{"formula": "Hf2PbBaO6", "sg": "P4/mmm, #123", "xc": "WC", "volume [Å³/atom]": 14.2}